First-principles data

[rev-vdW-DF2 on r²SCAN+rVV10 geometries] hydrogenated amorphous carbon (a-C:H) with 36% H (modelled as C96H54), reaction C=C + NH3 → C(NH2)-CH of one molecule with one C=C bond, at one 1.35 Å bond picked for a low transition state and for a low product, with the attacked C bonded to 1 H and 2 C, and the double bond's other C to 1 H and 2 C at angles of 118° and 126° to the bond (remark: the same calculation in r2SCAN+rVV10 missed its lab check on reaction energies; the glass is a bond-switching model): overall reaction energy from the free gas molecule and guest-free glass to the product (negative if downhill) = -0.93 eV
[r²SCAN with HSE06 band edges] rhombohedral perovskite lanthanum aluminate, W-for-Al substitution (remark: such peaks were too low in GaN): peak emission energy Eem for hole capture at charge +2 (if radiative) = 2.08 eV
[hybrid DFT (HSE06)] HZO [Pc], Rh-for-Hf substitution, total magnetization (μB): 0 for q = -1, 1 for q = -2 (remark: the host also self-traps holes; such barriers missed their lab check, and real ones can be far lower): height of the crossing point above the initial-state minimum in the configuration coordinate diagram, hole capture at q = -2 = 1.30 eV, Eb (Marcus), hole capture, q = -2 = 0.78 eV
[detailed balance with unit sticking on optB88-vdW//rev-vdW-DF2] SiF₃I on Si-terminated HfSi(210) (b < c < a setting) (remark: the same calculation in rev-vdW-DF2 missed its lab check on binding energies): log₁₀ of the desorption rate coefficient in s⁻¹ at 200 °C = 8.6, log₁₀ of the desorption rate coefficient in s⁻¹ at 300 °C = 9.8, log₁₀ of the desorption rate coefficient in s⁻¹ at 400 °C = 10.6
[optB88-vdW//rev-vdW-DF2] CHOH on the COD-covered Ru(0001) surface (1.3 COD nm⁻²), 1.59 nm² cell, cod: 1,5-cyclooctadiene (remark: the same calculation in rev-vdW-DF2 missed its lab check on clean surfaces; an adsorbed state may be short-lived): ΔEf (vs. CH₄(g), H₂O(g), H₂(g)) = 1.39 eV
[harmonic transition-state theory on r²SCAN+rVV10//rev-vdW-DF2] the reaction BH3* → BH2* + H* on Mo(321) precovered with 3.0 (CH3)3CN per nm², 1.67 nm² cell (remark: the same calculation in rev-vdW-DF2 missed its lab check on clean surfaces' barriers; the layer rearranges into a lower form than its reference; the layer has a lower arrangement that the search missed; counts from the reactant's rearranged layer; the search may have missed a lower arrangement of the layer): log10(k1/s⁻¹), forward step, T = 200 °C = 13.0, log10(k1/s⁻¹), forward step, T = 300 °C = 13.1, log10(k1/s⁻¹), forward step, T = 400 °C = 13.1, log10 of the reverse rate constant in s⁻¹ at 300 °C, per site at unit coverages = 6.1
[ωB97M-V//ωB97X-D3(BJ)] the gas-phase dissociation Sc(iPr)Cl2⁻ (rearranged) → Sc(iPr)Cl⁻ (rearranged) + Cl (remark: not checked against measurements): reaction energy for dissociation at 0 K = 5.64 eV
[HSE06 ΔSCF on r²SCAN+rVV10 geometries] hydroxyl-covered monoclinic ZrO₂(-111) with a bridging OH density of 4.5 × 10¹⁴ cm⁻², surface Zr atom (bonded to 6 O, and to Cl of the adsorbate; 1.7 Å below the adsorbate-free surface's top heavy atom) beside reacted HfCp2Cl2 (split into C10H10ClHf (on O) and Cl (on Zr)), adsorbate coverage of 0.75 per nm² (remark: its lab check passed, but had no case like this; its calibration, in a metal, may not carry over; other products may be lower; less sure for a transition metal in a compound): Zr 3d5/2 binding energy (referenced to the vacuum level of the adsorbate-free surface, calibrated to one measured line) = 186.23 eV
[r²SCAN with semicore states] amorphous In-Zn-O with In:Zn = 1:2, O atom (bonded to 4 Zn at 1.92 to 1.99 Å), quenched sample no. 5, free of defects (remark: such values missed their lab check; a learned potential made the glass): ¹⁷O quadrupolar coupling constant C_Q = -2.37 MHz
[optB88-vdW//rev-vdW-DF2] CF₂C(O)O* → CFC(O)O* + F* on Ir(100) (remark: the same calculation in rev-vdW-DF2 missed its lab check): ETS − EIS, with the adsorbed reactant as initial state = 0.57 eV
[hybrid DFT (HSE06)] C interstitial near the amorphous Al₂O₃/amorphous InGaZn₄O₇ interface, 1.8 Å past interface 1 into the amorphous InGaZn₄O₇, for q = +4 bound to 3 O, for q = 0 bound to 1 O + 2 Zn (remark: one site in one model; a metastable level; the glass itself may hold the carrier; not converged with the cell's size; its depth differs with its charge; this method missed its lab check): Et − Ev (+3/+2), a-InGaZn₄O₇ = 1.68 eV, trap depth below the conduction band of amorphous InGaZn₄O₇, +3/+2 transition = 0.79 eV, Et − Ev (+3/+2), a-Al₂O₃ = 1.48 eV, trap depth below the conduction band of amorphous Al₂O₃, +3/+2 transition = 3.95 eV
[r²SCAN + transition-state theory with r²SCAN vibrations] the Si vacancy on Si-terminated C11b WSi2(101), ideal cut, lowest-energy termination (remark: this method missed its lab check on pure metals' adatoms; this ideal face wouldn't be stable in equilibrium): log10 of the defect diffusion coefficient in cm²/s at 300 °C perpendicular to [010] = -14.2
[DFT (r2SCAN)] cubic rhodium aluminide [Pm-3m], vacancy-mediated migration of vanadium, substituting for Rh, as a complex with a vacant Rh site (remark: not checked against measurements): solute–vacancy binding energy (positive = attractive) = 0.08 eV
[LAK on r²SCAN geometries] a-In–Ga–Zn–O with cation ratio In:Ga:Zn = 2:3:1, Ga atom (bonded to 4 O; 3.86 Å from the defect) at an O vacancy (charge +2; the missing O was bonded to 1 In and 2 Ga; nearest metals Ga at 2.0 Å, In at 2.0 Å, Ga at 3.0 Å, Ga at 3.1 Å and Ga at 3.5 Å) (remark: such values missed their lab check; a learned potential made the glass): ⁷¹Ga NMR quadrupolar coupling parameter C_Q = 26.8 MHz
[r²SCAN on HSE06 geometries] 4H-silicon carbide, N-for-C substitution adjacent to a Mg-for-Si substitution, 4H polytype, charge +1, spin 1, on the hexagonal site of C and the quasi-cubic site of Si, about Cs symmetry, nucleus: C with 3 Si at 1.85 to 1.86 Å and 1 Mg at 2.14 Å, 3.4 Å from the atom with the most spin: ∫(ρ↑ − ρ↓) dV over the atom's Voronoi cell = 0.308 electrons
[DFT (r2SCAN)] Nb4N3 [I4/mmm], Pt migration by the vacancy mechanism, on Nb's site, paired with a vacancy of Nb (remark: this method missed its lab check): extrinsic diffusion activation energy (fixed vacancy concentration) = 3.21 eV